MoTi$_{3}$ (Fm$\bar{3}$m) / DFT (r2SCAN) / Ti 3d PDOS at E$_{F}$ (states/eV/Ti atom): 1.15 / Mo 4d PDOS at E$_{F}$ (states/eV/Mo atom): 0.84
V2Pd8Zn (C2/m) / DFT (r2SCAN) / V 3d PDOS at E$_{F}$ (states/eV/V atom): 1.67 / Pd 4d PDOS at E$_{F}$ (states/eV/Pd atom): 0.37 / Zn 3d PDOS at E$_{F}$ (states/eV/Zn atom): 0.010
NbScLaNaO$_{6}$ (C2/m) / DFT (r2SCAN) / mean atoms-in-molecules (AIM) basin volume for Na: 9.1 Å3 / mean atoms-in-molecules (AIM) basin volume for La: 17.5 Å3 / mean atoms-in-molecules (AIM) basin volume for Sc: 8.2 Å3 / mean atoms-in-molecules (AIM) basin volume for Nb: 8.9 Å3 / mean atoms-in-molecules (AIM) basin volume for O: 14.0 Å3
Au$_{5}$NiMg$_{6}$ (Cmmm) / DFT (r2SCAN) / calculated band gap including spin-orbit coupling: 0.00 eV
MnMgLaSi$_{2}$ (I$\bar{4}$m2) / DFT (r2SCAN) / Si 3p orbital occupancy per atom: 3.4 / normalized first moment of the occupied Si 3p projected density of states about E$_{F}$: -2.96 eV
Y3AgAl3Si2 (P-62m) / DFT (r2SCAN) / ε$_{1}$ at 633 nm: 1.4 / ε$_{2}$ at 633 nm: 23
MgSrI$_{4}$ (P2/m) / r2SCAN+rVV10 / electric field gradient V$_{zz}$ at Sr: -2.50 ×10²¹ V/m² / asymmetry parameter η of the Sr EFG tensor: 0.20 / Sr NQCC (absolute value): 18.4 MHz / highest zero-field quadrupole resonance frequency of the Sr nuclei: 3.06 MHz / electric field gradient V$_{zz}$ at Mg: 0.188 ×10²¹ V/m² / asymmetry parameter η of the Mg EFG tensor: 0.46
ScSO$_{5}$H (C2/c) / DFT (r2SCAN) / mean atoms-in-molecules (AIM) basin volume for Sc: 8.4 Å3 / mean atoms-in-molecules (AIM) basin volume for H: 2.1 Å3 / mean atoms-in-molecules (AIM) basin volume for S: 3.4 Å3 / mean atoms-in-molecules (AIM) basin volume for O: 16.1 Å3